With DD-PBE0 on HSE06 geometries, we obtain for interstitial fluorine complexed with interstitial hydrogen in baddeleyite (ZrO2) (charge +1, spin 1/2, about C1 symmetry, nucleus: Zr with 7 O at 2.06 to 2.33 Å and 1 F at 2.25 Å, 2.23 Å from the atom with the most spin) (remark: the isotropic part is numerically unsure by about 3 MHz; the isotropic part lacks core polarization) a ⁹¹Zr Fermi contact term A_iso of 3.67 MHz.